r²SCAN predicts that monoclinic CaReN$_3$ (calcium rhenium nitride) [C2/c] has an electron mass (at 11° from c) of 1.4 m_e, an electron mass (at 11° from the normal to the bc plane) of 3.6 m_e and an electron mass (along b) of 4.3 m_e.
r2SCAN+rVV10 predicts that orthorhombic RbAuNpSe$_3$ (rubidium gold neptunium selenide) [Cmcm] has an electron mass (along a) of 2.3 m_e and an electron mass (along c) of 5.2 m_e.
r²SCAN predicts that tetragonal LaAsO$_4$ [I4$_1$/amd] has an electron mass (in the ab plane) of 0.68 m_e and an electron mass (along c) of 0.54 m_e.
r2SCAN+rVV10 predicts that orthorhombic KBi(C$_2$O$_4$)$_2$·5H$_2$O [Fdd2] has an electron mass (along c) of 4.6 m_e, an electron mass (along b) of 6.8 m_e and an electron mass (along a) of 23 m_e.